Computed values

1. Cu3Pt [Pm-3m, cubic]: PW91 density of states N(E) averaged over approximately EF ± 0.2 eV 0.443 states/eV per atom
2. CaBe2Ge2(1 0 0) surface [P4/nmm, tetragonal], 4.0 Å film: PBE (remark: doubtful: the k-mesh, or the interpolation on it, may be too coarse) density of states N(E) averaged over approximately EF ± 0.2 eV 0.380 states/eV per atom